Simulation summary

crystal & case & method & E$_{HOMO}$ − E$_{vac}$ (atom side) [eV] & energy of the lowest unoccupied state referenced to the atom-side vacuum level [eV] \\
\hline
single Ni atom on unsupported pristine trigonal-prismatic (1H) monolayer MoS$_{2}$ at 4% equibiaxial tensile strain & as-landed position, N$_{sheet}$ = 81 with PBC & HSE06+rVV10 on r2SCAN+rVV10 geometries & -5.98 & -4.81 \\
one Ta atom on free-standing monolayer 1H-WSe2 with a vacancy of one W and three of its Se neighbours (cut from the upper face) & where it lands from above, in a periodic sheet of 77 atoms & HSE06+rVV10 on r2SCAN+rVV10 geometries & -5.32 & -4.70 \\
one W atom on free-standing monolayer 1H-WSe2 with one W vacancy & adsorbed state reached from the upper face, periodic substrate layer of 80 atoms & HSE06+rVV10 on r2SCAN+rVV10 geometries & -5.56 & -3.50 \\
one Na adatom on free-standing monolayer h-BN with a four-atom hole (one N and its three neighbours) whose 6 rim atoms are replaced by O & as-landed position, N$_{sheet}$ = 68 with PBC & HSE06+rVV10 on r2SCAN+rVV10 geometries & -1.91 & -1.61 \\
Au single atom on defective free-standing 1H-WS$_{2}$ monolayer with a four-atom vacancy (1 W + 3 neighbouring S) cut from the upper side & adsorbed state reached from the upper face, periodic substrate layer of 77 atoms & r2SCAN+rVV10 & -5.42 & -5.08 \\
Ru adatom on a free-standing 1H-MoS$_{2}$ monolayer with a V_S2 column vacancy (top and bottom S of the same column missing) & as-landed position, N$_{sheet}$ = 79 with PBC & r2SCAN+rVV10 & -5.36 & -4.61 \\
single Zn atom on freestanding pristine monolayer MoS$_{2}$ in the 1H phase & as-landed position, N$_{sheet}$ = 81 with PBC & HSE06+rVV10 on r2SCAN+rVV10 geometries & -5.92 & -4.25 \\
single Ni atom on freestanding 1T-ZrS$_{2}$ monolayer with one S vacancy in the top S layer & adsorbed state reached from the upper face, periodic substrate layer of 47 atoms & HSE06+rVV10 on r2SCAN+rVV10 geometries & -5.71 & -4.98 \\